First-principles data

Compound; Space group; Case; Functional; Remark; E_surf [J/m²]; experimental value
rhombohedral CrTiCN; #160; (11-20) slab, 7.4 Å film; MACE-MPA-0 (machine-learned potential); not the ground state; 2.25; -
hexagonal Ga2Ca; #194; (10-10) slab, 3.8 Å film; PBEsol; -; 1.12; -
orthorhombic PtGe; -; (010) slab, 5.6 Å film; PBE; -; 1.11; -
tetragonal FeNaAs; #129; (100) slab, 3.9 Å film; r²SCAN; doubtful: it includes the strain energy of another functional's geometry; 1.03; -
hexagonal close-packed Al; -; (10-10) slab, 12.3 Å film; EAM (force field); -; 0.93; Al (phase not stated): mean surface energy = 1.08 J/m² (at melting point)
Al2InGaTe3Se; Immm; (010) surface, 14.6 Å film; r²SCAN; -; 0.28; -
t-ZrO2; -; (100) slab, 9.0 Å film; PBEsol; -; 1.51; ZrO2 (tetragonal, P42/nmc): mean surface energy = 0.9 J/m² (powder, nanostructure, surface enthalpy, nanocrystalline, area from XRD crystallite size, oxide melt solution calorimetry)
orthorhombic ordered W0.5Mo0.5; #74; (001) slab, 8.9 Å film; PBEsol; -; 3.36; -
chalcopyrite CuBS2; -; (110) slab, 7.0 Å film; PBE; doubtful: it includes the strain energy of another functional's geometry; 0.18; -
monoclinic NiPdSi2; #11; (010) slab, 6.8 Å film; PBE; doubtful: it includes the strain energy of another functional's geometry; 1.58; -
4H-Cu; P63/mmc; (10-10) surface, 4.5 Å film; MACE-MPA-0 (machine-learned potential); -; 1.31; Cu (Fm-3m): mean surface energy = 1.725 J/m² (crystal-vapour)
rhombohedral Ta2C; #166; (10-11) slab, 13.2 Å film; PET-OMAD-S (machine-learned potential); doubtful: the cells may differ in a second way, such as a distortion that only some of them made, so their differences needn't come from the stated change; 2.83; -